First-principles data

| Crystal | Space group | Functional | Debye temperature Θ$_D$ from the average sound velocity [K] |
|---|---|---|---|
| Sr-Pd-Ni-Al compound SrPdNiAl$_5$ | No. 44 | HSE06 | 434.9 |
| BaSrZnLaTe$_4$ | No. 10 | r2SCAN | 171.5 |